crystal & space group & system & method & conduction band minimum below the vacuum level [eV] \\
\hline
CdZn2Se3 & P2_1/m, No. 11 & free-standing 2D crystal, 1 layer & LDA & 4.26 \\
ordered Li2S0.5Se0.5(101) slab & P4/mmm, No. 123 & 16.7 Å film & vdW-DF2 & 1.87 \\
RbScO2(110) slab & I-42d, No. 122 & 4.2 Å film & HSE06 & 1.38 \\
PbSnS2 & P2_1/c, No. 14 & free-standing 2D crystal, 2 layers & HISS & 2.81 \\
NaCa3Bi2H(100) slab & Immm, No. 71 & 4.6 Å film & r2SCAN & 1.92 \\
CaAlSiH & P3m1 & (11-20) surface, 4.1 Å film & PBEsol & 3.66 \\
CaO3(100) slab & Aea2, No. 41 & 11.3 Å film & r2SCAN & 2.21 \\
Al2V2O7(001) slab & C2/c, No. 15 & 14.5 Å film & MGGAC & 5.15 \\